Computed values

- a Si dangling bond (backed by two Si and one O) near the interface of La-doped HfO2/SiO2 on Si(001), 0.5 Å into the Si from interface 1, the upper (001) face of Si against SiO2, total charge 0, reaction: Si• + H2 → Si-H + H: LC-ωPBE (remark: one path at one site in one model; may include a change elsewhere in the stack; the same calculation in HSE06 missed its lab check) reaction energy from separated reactants to separated products 0.78 eV
- trivalent silicon defect bonded to three oxygen atoms near the SiO₂/Si(001) interface in model 3, 3.6 Å into the amorphous SiO2 from interface 2, total charge 0, reaction: Si• + HCl → Si-Cl + H: r2SCAN+rVV10 (remark: one path at one site in one model; not checked against measurements) reaction energy from separated reactants to separated products -0.61 eV